First-principles data

AM05 gives HfCoGe2Si2 [R3m, No. 160] (-2% biaxial strain parallel to (11-20)) a mean atomic volume of 15.6 Å3/atom.

PBEsol predicts that an ultrathin sheet of ordered PbS0.5Se0.5 (-1.5% in-plane biaxial strain) has an energy relative to the unstrained structure of 5.753 meV per atom and a mean in-plane stress (σxx + σyy)/2 (negative in compression) of -1.397 N/m.